Task: estimate the HSE06 ΔSCF on r2SCAN geometries result for C on O's site next to Zn on In's site in bixbyite In2O3 (space group Ia-3) (charge +3, on the In site with 6 O at 2.13 to 2.23 Å, atom: O with 1 C at 1.29 Å and 2 In at 2.28 to 2.35 Å, 1.3 Å from the defect) (remark: such values missed their lab check).
Answer: core-level O 1s binding-energy shift (relative to the perfect crystal) 3.43 eV